{"formula": "Sn4Ge9Pb3", "sg": "No. 156", "xc": "PET-OMAD-S (machine-learned potential)", "remark": "without LO-TO splitting", "highest zone-center phonon [cm⁻¹]": 250}
{"formula": "RuCoAl2", "sg": "No. 123", "case": "at 3 GPa", "xc": "r²SCAN", "density of states within about 0.2 eV of the Fermi level [states/eV per atom]": 0.430, "mean Fermi velocity [10⁵ m/s]": 4.973}
{"formula": "ordered Ge0.625Si0.375", "sg": "No. 8", "case": "-1% uniaxial strain along [010]", "xc": "GFN1-xTB (tight binding)", "volume [Å³ per atom]": 23}
{"formula": "AuSbF4", "sg": "Cmmm", "xc": "r2SCAN+D3(BJ)", "lattice constant a [Å]": 7.395, "lattice constant b [Å]": 7.944, "lattice constant c [Å]": 3.646, "density [g/cm³]": 6.120, "mean distance to the nearest neighbour [Å]": 2.216}
{"formula": "ordered LiTa0.5Nb0.5O3", "sg": "No. 5", "xc": "r²SCAN", "electron effective mass [electron masses]": 1.80}
{"formula": "hexagonal zinc telluride", "sg": "No. 186", "xc": "PBEsol", "lowest optical phonon at the zone centre (negative if imaginary) [cm⁻¹]": 44.17}
{"formula": "ordered In0.25Ga0.75Se0.75S0.25", "sg": "No. 156", "xc": "r2SCAN+D3(BJ)", "volume [Å³ per atom]": 25}
{"formula": "AsSb3Se3Te3", "sg": "R3m", "xc": "optB88-vdW", "remark": "doubtful: it includes the strain energy of another functional's geometry", "formation energy [eV per atom]": -0.1}
{"formula": "ordered Hg0.5Zn0.5S0.25Te0.75", "sg": "No. 6", "xc": "Stillinger-Weber (force field)", "bulk modulus [GPa]": 57}
{"formula": "half-Heusler yttrium palladium bismuthide", "sg": "No. 216", "case": "+2% uniaxial strain along [110]", "xc": "PBE", "remark": "without LO-TO splitting", "highest zone-center phonon [cm⁻¹]": 152}
{"formula": "PbSnSSe", "sg": "No. 187", "case": "at 1 GPa", "xc": "rev-vdW-DF2", "volume [Å³ per atom]": 33}
{"formula": "SrPbHf2O6", "sg": "No. 123", "xc": "PBE", "volume [Å³ per atom]": 14}
{"formula": "HfRuN2", "sg": "P4/mmm", "xc": "PBEsol", "bulk modulus [GPa]": 306}
{"formula": "CeTi2Ga2Sb", "sg": "No. 99", "xc": "PBEsol", "magnetic moment [μB per atom]": 0.1}
{"formula": "TiTaSi4", "sg": "No. 38", "case": "+1.5% biaxial strain in the (001) plane, other dimensions held", "xc": "PBE", "calculated band gap [eV]": 0.0}
{"formula": "ordered Ba0.5Ca0.5TiO3", "sg": "No. 225", "case": "+2.4% biaxial strain in the (001) plane, other dimensions held", "xc": "PBEsol", "energy relative to the unstrained cell [meV/atom]": 16.95, "mean in-plane stress, positive in tension [GPa]": 9.212}